rev-vdW-DF2 predicts that Al(CH3)Cl on η2-CuAl(001) with mixed Al/Cu termination (cell axes ordered b < c < a) has a shortest bond from adsorbate Al to surface Cu of 2.53 Å, a shortest bond from adsorbate Al to surface Al of 2.73 Å, a shortest bond from adsorbate Cl to surface Al of 2.34 Å, a Al-C bond length within the adsorbate of 1.97 Å, a C-H bond length within the adsorbate of 1.10 Å and a Al-Cl bond length within the adsorbate of 2.34 Å.